First-principles data

Task: estimate the r2SCAN+rVV10 result for BiMgLi2 (Fm-3m, #225).
Answer: plasma frequency along a 6.02 eV, plasma frequency along b 6.02 eV, plasma frequency along c 6.02 eV and highest plasma frequency of any direction 6.02 eV

Q: What does r2SCAN+rVV10 give for Zr2Se3 (C2/m)?
A: The plasma frequency along a is 3.66 eV, the plasma frequency along b is 4.13 eV, the plasma frequency along c is 3.05 eV and the highest plasma frequency of any direction is 4.13 eV.

Q: What does r2SCAN+rVV10 give for Mo2LiO6 (R3, #146)?
A: The plasma frequency along a is 3.93 eV, the plasma frequency along b is 3.93 eV, the plasma frequency along c is 4.32 eV and the highest plasma frequency of any direction is 4.32 eV.

Q: What does r2SCAN+rVV10 give for BeHfB (P-6m2, #187)?
A: The plasma frequency along a is 6.27 eV, the plasma frequency along b is 6.27 eV, the plasma frequency along c is 5.81 eV and the highest plasma frequency of any direction is 6.27 eV.

Q: What does r2SCAN give for Al2CN (P-4m2, #115)?
A: The plasma frequency along a is 6.33 eV, the plasma frequency along b is 6.33 eV and the plasma frequency along c is 0.46 eV.

Task: estimate the r2SCAN+rVV10 result for Bi2TlHg2 (I4/mmm, #139).
Answer: plasma frequency along a 6.94 eV, plasma frequency along b 6.94 eV, plasma frequency along c 3.83 eV and highest plasma frequency of any direction 6.94 eV

Q: What does r2SCAN+rVV10 give for InPd (P63/mmc, #194)?
A: The plasma frequency along a is 7.97 eV, the plasma frequency along b is 7.97 eV, the plasma frequency along c is 5.06 eV and the highest plasma frequency of any direction is 7.97 eV.

Q: What does r2SCAN give for KTa2RuTe3 (Pm)?
A: The plasma frequency along a is 0.27 eV, the plasma frequency along b is 1.19 eV, the plasma frequency along c is 0.22 eV and the ratio of the highest to the middle plasma frequency in r2SCAN is 4.0.

Task: estimate the r2SCAN+rVV10 result for YCuSi2 (Cmcm).
Answer: plasma frequency along a 3.63 eV, plasma frequency along b 3.46 eV, plasma frequency along c 4.05 eV and highest plasma frequency of any direction 4.05 eV

Task: estimate the r2SCAN+rVV10 result for In3Te2Se2 (C2/m, #12).
Answer: plasma frequency along a 2.56 eV, plasma frequency along b 3.77 eV, plasma frequency along c 3.93 eV and highest plasma frequency of any direction 3.93 eV

Q: What does r2SCAN+rVV10 give for Sn3SbAs2 (I4/mmm, #139)?
A: The plasma frequency along a is 8.27 eV, the plasma frequency along b is 8.27 eV, the plasma frequency along c is 7.98 eV and the highest plasma frequency of any direction is 8.27 eV.

Q: What does r2SCAN+rVV10 give for AlGe2S4 (Fd-3m, #227)?
A: The plasma frequency along a is 2.57 eV, the plasma frequency along b is 2.57 eV, the plasma frequency along c is 2.57 eV and the highest plasma frequency of any direction is 2.57 eV.

Q: What does r2SCAN+rVV10 give for LuTe (P-6m2, #187)?
A: The plasma frequency along a is 2.83 eV, the plasma frequency along b is 2.83 eV, the plasma frequency along c is 3.21 eV and the highest plasma frequency of any direction is 3.21 eV.

Q: What does r2SCAN+rVV10 give for InGeTe2 (R-3m, #166)?
A: The plasma frequency along a is 5.00 eV, the plasma frequency along b is 5.00 eV, the plasma frequency along c is 5.27 eV and the highest plasma frequency of any direction is 5.27 eV.

Task: estimate the r2SCAN+rVV10 result for Ge4S5 (P-3m1).
Answer: plasma frequency along a 3.00 eV, plasma frequency along b 3.00 eV, plasma frequency along c 2.13 eV and highest plasma frequency of any direction 3.00 eV

Q: What does r2SCAN+rVV10 give for SnCl3 (R-3c, #167)?
A: The plasma frequency along a is 2.12 eV, the plasma frequency along b is 2.12 eV, the plasma frequency along c is 2.54 eV and the highest plasma frequency of any direction is 2.54 eV.

Task: estimate the r2SCAN+rVV10 result for ScBaSi (P4/nmm, #129).
Answer: plasma frequency along a 2.12 eV, plasma frequency along b 2.12 eV, plasma frequency along c 2.04 eV and highest plasma frequency of any direction 2.12 eV

Task: estimate the r2SCAN+rVV10 result for MgHgCd (I4mm).
Answer: plasma frequency along a 7.70 eV, plasma frequency along b 7.70 eV, plasma frequency along c 4.81 eV and highest plasma frequency of any direction 7.70 eV

Q: What does r2SCAN+rVV10 give for Cs6PdH2 (P-3m1)?
A: The plasma frequency along a is 2.37 eV, the plasma frequency along b is 2.37 eV, the plasma frequency along c is 0.83 eV and the highest plasma frequency of any direction is 2.37 eV.

Task: estimate the r2SCAN result for MoNCl (Pmmn, #59).
Answer: plasma frequency along a 6.30 eV, plasma frequency along b 1.49 eV and plasma frequency along c 0.10 eV

Task: estimate the r2SCAN+rVV10 result for Y4Te3I (Cmmm).
Answer: plasma frequency along a 2.53 eV, plasma frequency along b 3.00 eV, plasma frequency along c 4.39 eV and highest plasma frequency of any direction 4.39 eV

Task: estimate the r2SCAN+rVV10 result for δ-Sb2Te.
Answer: plasma frequency along a 1.28 eV, plasma frequency along b 1.28 eV, plasma frequency along c 0.66 eV and highest plasma frequency of any direction 1.28 eV

Q: What does r2SCAN+rVV10 give for HgAg2 (Immm, #71)?
A: The plasma frequency along a is 9.19 eV, the plasma frequency along b is 8.60 eV, the plasma frequency along c is 8.80 eV and the highest plasma frequency of any direction is 9.19 eV.

Task: estimate the r2SCAN+rVV10 result for AuSb2 (Pa-3, #205).
Answer: plasma frequency along a 4.96 eV, plasma frequency along b 4.96 eV, plasma frequency along c 4.96 eV and highest plasma frequency of any direction 4.96 eV

Q: What does r2SCAN+rVV10 give for PdCs4 (P-6m2, #187)?
A: The plasma frequency along a is 2.20 eV, the plasma frequency along b is 2.20 eV, the plasma frequency along c is 1.00 eV and the highest plasma frequency of any direction is 2.20 eV.

Q: What does r2SCAN+rVV10 give for Pb2AsS (R-3m)?
A: The plasma frequency along a is 5.23 eV, the plasma frequency along b is 5.23 eV, the plasma frequency along c is 4.90 eV and the highest plasma frequency of any direction is 5.23 eV.